According to r2SCAN, monoclinic Ti-V-Pd compound TiVPd4 (space group C2/m, #12) has a N(E) within ~0.4 eV of E_F of 0.805 states/eV per atom and an alloy formation enthalpy from the Immm parent compounds VPd2 and TiPd2 of 16.00 meV per atom.
According to PBEsol, orthorhombic scandium gallium germanide Sc4Ga3Ge (space group Pmm2, #25) has a N(E) within ~0.4 eV of E_F of 0.731 states/eV per atom.
According to PBEsol, a neutral Ge vacancy (next to 6 Co and 3 Mn) in MnCoGe (space group P31m) (27-atom cell) has a N(E) within ~0.4 eV of E_F of 0.801 states/eV per atom, a spin polarization near E_F of -15.45 %, a total magnetic moment per cell of 35 μB and a largest single-site spin moment (m_max) of 3.084 μB.
According to SG4, tetragonal tin germanide SnGe5 (space group P-4m2, #115) has a N(E) within ~0.4 eV of E_F of 0.072 states/eV per atom.